| compound | space group | system | theory | remark | result | experimental value |
|---|---|---|---|---|---|---|
| HfZrS3Se | #8 | - | HSE06+D3(BJ) | - | theoretical band gap 1.33 eV | - |
| IrZrLiSi | #216 | - | WC | - | energy of formation -0.84 eV/atom | - |
| CH3Cl | P21/c | - | rVV10 | doubtful | hole mass (harmonic mean over directions) 3.249 m_e | - |
| orthorhombic ZnSiN2 | - | - | v2-sregTM | - | onset of strong absorption (10 per μm) 4.901 eV; reflectance at 589 nm 15.58 %; refractive index at 589 nm 2.304; extinction coefficient at 589 nm 0.000; refractive index at 193 nm 2.887; extinction coefficient at 193 nm 1.141 | ZnSiN2 (Pna21): refractive index = 2.205 (film, at 676.4 nm, along c, TE max guided mode, assumed to be n_z) |
| CaGa2Se2Te2 | Cccm | - | HSE06 hybrid DFT | - | volume 28.8 Å³/atom | - |
| IrO2 | Pa-3 | - | LDA+SOC | - | density of states within about 0.4 eV of the Fermi level 0.590 states/eV per atom | - |
| Pt3Cu3Rh2 | #21 | - | PET-OMAD-S (machine-learned potential) | - | energy of formation -0.03 eV/atom | - |
| GaLaN2 | #152 | -3.6% axial strain along [0001] at fixed cross-section | TASK | - | hole mass (harmonic mean over directions) 1.330 m_e | - |
| PdTiGe | #189 | +2% axial strain in the [1-100] direction | MS-B86bl | - | density of states within about 0.2 eV of the Fermi level 0.436 states/eV per atom | - |
| Bi4Hg2Ba | #65 | - | r2SCAN+D3(BJ) | doubtful | density of states within about 0.2 eV of the Fermi level 0.455 states/eV per atom | - |
| ZrV4S10 | #164 | - | r2SCAN+rVV10 | - | lattice constant a 3.359 Å; lattice constant c 28.52 Å; density 3.668 g/cm³; mean distance to the nearest neighbour 2.406 Å; shortest distance from S to its first shell of neighbours 2.381 Å; longest distance from S to its first shell of neighbours 2.505 Å | - |
| Ni9Rh2Cr | #123 | - | DFT (PBEsol) | - | elastic constant C44 147.3 GPa; Poisson's ratio (Hill average) 0.304; longitudinal speed of sound in a polycrystal 6.194 km/s; transverse speed of sound in a polycrystal 3.285 km/s; elastic Debye temperature 491.2 K | - |